DFT results

When C4H6N10 in P21/c is calculated with r2SCAN+rVV10, the C 2p orbital occupancy per atom is 1.9, the occupied C 2p band centre relative to the VBM is -6.66 eV, the H 1s orbital occupancy per atom is 0.5, the occupied H 1s band centre relative to the VBM is -8.49 eV, the N 2p orbital occupancy per atom is 3.6 and the occupied N 2p band centre relative to the VBM is -5.36 eV. We ran r2SCAN on rhombohedral Y4Ru2Ag in R-3m and found that its Y 4d orbital occupancy per atom is 2.0, its occupied Y 4d band center relative to the Fermi level is -1.74 eV, its Ru 4d orbital occupancy per atom is 7.6, its occupied Ru 4d band center relative to the Fermi level is -1.65 eV, its Ag 4d orbital occupancy per atom is 9.7 and its occupied Ag 4d band center relative to the Fermi level is -5.51 eV. We ran r2SCAN on Ca2LaPtO6 in P21/c and found that its La 5d orbital occupancy per atom is 1.3, its occupied La 5d band center relative to the Fermi level is -3.03 eV, its La 4f orbital occupancy per atom is 0.3, its occupied La 4f band center relative to the Fermi level is -1.89 eV, its Pt 5d orbital occupancy per atom is 7.3 and its occupied Pt 5d band center relative to the Fermi level is -4.26 eV. When orthorhombic La2PtAgGe4 in Amm2 is calculated with r2SCAN, the La 5d orbital occupancy per atom is 2.1, the occupied La 5d band center relative to the Fermi level is -2.59 eV, the La 4f orbital occupancy per atom is 0.2, the occupied La 4f band center relative to the Fermi level is -1.75 eV, the Pt 5d orbital occupancy per atom is 8.9 and the occupied Pt 5d band center relative to the Fermi level is -4.14 eV.